Calculated properties

With r2SCAN, we obtain for gold(III) oxide (Au2O3) in P2_1/m (non-spin-polarized) a computed band gap of 0.14 eV. Calculations on BaCuN in Pnma (non-spin-polarized) with r2SCAN yield a computed band gap of 0.14 eV. With HSE06, we obtain for RbH2SeI in Pmma a computed band gap of 4.56 eV. Calculations on LuTe2 in C2/m with GW (G₀W₀@r²SCAN) yield a computed band gap of 1.68 eV.